Simulation summary

According to hybrid DFT (HSE06), ordered Cd0.125Zn0.875S0.625Se0.375 in P3m1 has a calculated energy gap of 1.88 eV. At the DFT (LDA) level, intermetallic TaNbRu3 in Cmcm shows a calculated energy gap of 0.00 eV. According to DFT (r2SCAN), V10InGa in C2/m (-1% biaxial strain in the (100) plane) has a calculated energy gap of 0.00 eV. According to DFT (r2SCAN), w-BN has a calculated energy gap of 5.72 eV. Experiment gives BN (hexagonal, P63/mmc) a band gap of 5.95 eV. At the hybrid DFT (HSE06) level, ordered Ga0.75Al0.25P0.5Sb0.5 in Cmm2 shows a calculated energy gap of 0.96 eV. According to hybrid DFT (HSE06), ordered Ga0.875Al0.125 in P-6m2 has a calculated energy gap of 0.00 eV. At the hybrid DFT (HSE06) level, MgAl2TiO6 (magnesium aluminum titanium oxide) in R3 (uniaxial [0001] strain of -2.4%) shows a calculated energy gap of 5.25 eV. According to DFT-PBEsol, ordered Sc0.5Al0.5N in Pmc2_1 (uniaxial [010] strain of +1.5%) (remark: doubtful) has a calculated energy gap of 1.38 eV. At the hybrid DFT (HSE06) level, MoSiSb in P4/nmm shows a calculated energy gap of 0.00 eV. According to hybrid DFT (HSE06), In2Ga3As4Sb in Cm (on the lattice of In2Al3As4Sb) has a calculated energy gap of 0.63 eV. According to hybrid DFT (HSE06), PbZn3Se2Te2 in Cm has a calculated energy gap of 1.57 eV. At the TASK level, SrSnS2 (strontium tin sulfide) in Cm (fixed SrSnSe2 cell) shows a calculated energy gap of 1.81 eV.